Calculated properties

Compound & Symmetry & Case & observed & Theory & Remark & Result \\
\hline
Ca4Zn3HgAs4 & P1 & - & - & HSE06 & - & ΔE$_{f}$ -0.83 eV per atom \\
SrNi$_{2}$As$_{2}$ & I4/mmm & - & - & r²SCAN & - & volume 18.2 A^3/atom \\
rhombohedral KNbO$_{3}$ & R3m & +1% equibiaxial strain in (11$\bar{2}$0) & unstrained KNbO3 (Amm2): static permittivity = 1000 (component associated with r42) & PBEsol & - & ε$_{s}$ 37.5 \\
Ta₃NbAsBi₃ & No. 8 & - & - & PET-OMAD-S (machine-learned potential) & - & lowest zone-centre optic mode frequency (negative when imaginary) 63.92 cm-1 \\
Nb$_{2}$Ag & I4/mcm & at the lattice parameters of Nb$_{2}$Pd & - & PBEsol & - & ħω_p (directional average) 3.745 eV; in-plane Drude plasma frequency 3.766 eV; intraband plasma frequency ω$_{p}$ (E ∥ c) 3.704 eV; ρ$_{0λ}$ averaged over transport directions 11.82 10⁻¹⁶ Ω m²; resistivity–mean free path product in the basal plane 11.71 10⁻¹⁶ Ω m²; out-of-plane (c-axis) ρλ product 12.06 10⁻¹⁶ Ω m² \\
C15 TiCo$_{2}$ & - & +3% equibiaxial strain in (110) & - & HSE12 & - & lowest zone-centre optic mode frequency (negative when imaginary) -142.3 cm-1 \\
In$_{3}$GaP$_{4}$ & R$\bar{3}$m & - & - & revTPSS & - & near-Fermi-level density of states (DOS, window half-width ≈ 0.2 eV) 0.517 states/eV per atom \\
ScOF & Pnma & - & - & PBEsol & - & lattice parameter a 7.222 Å; length of lattice vector b 3.405 Å; c-axis length 5.392 Å; mass density 4.005 g/cc; average nearest-neighbor distance 2.109 Å \\
Al$_{3}$W$_{2}$V & P4/mmm & at the lattice parameters of Ta$_{3}$W$_{2}$V & - & SevenNet-0 (machine-learned potential) & - & lowest zone-centre optic mode frequency (negative when imaginary) 46.52 cm-1 \\
NaMgSb & F$\bar{4}$3m & - & - & WC & - & directionally averaged hole effective mass (harmonic mean) 0.218 m₀ \\
HgMg$_{3}$STe$_{3}$ & Amm2 & - & - & r²SCAN & - & volume 31.4 A^3/atom \\
PtSeSO$_{8}$ & Cm & - & - & rVV10 & doubtful: it relaxed to a cell whose proportions differ from the given one's by over 8% & volume 13.9 A^3/atom \\
InGaPoSe$_{2}$ & Cc & - & - & PET-MAD-S 1.6+D3(BJ) (machine-learned potential) & without LO-TO splitting & top zone-centre optical mode 260 cm-1 \\
SiSbSe$_{3}$ & R$\bar{3}$ & - & - & HSE06+D3(BJ) & - & calculated minimum direct band gap 0.849 eV \\
Cs$_{4}$TlI$_{4}$Cl & I4 & - & - & PBEsol & - & elastic modulus C$_{44}$ 1.98 GPa; highest Γ-point phonon frequency of the simulation cell 110.1 cm-1; mixing energy relative to Cs$_{4}$TlCl$_{5}$ and Cs$_{4}$TlI$_{5}$ in the I4 structure 2.444 meV/atom; ν$_{H}$ 0.313; polycrystalline longitudinal sound velocity 2.014 km/s; v$_{t}$ (polycrystal) 1.050 km/s \\
HfNb2Mn & Immm & - & - & HSE06 & - & volume 16.9 A^3/atom \\